compound, symmetry, case, functional, remark, result
Ba2CoZnSe6, Fm-3m, -, MACE-MPA-0 (machine-learned potential), -, mean atomic volume 25.0 Å^3/atom
SnTi3, "Pm-3m, #221", -, MS2, doubtful, mean carrier speed at the Fermi energy 1.875 10⁵ m/s
tin(IV) oxide, -, two-dimensional structure, optB88-vdW, -, hole effective mass (harmonic mean over directions) 3.797 mₑ; mean 2D Young's modulus 109.7 N/m
AuTl, Pnma, -, OFR2, -, enthalpy of formation -0.04 eV atom⁻¹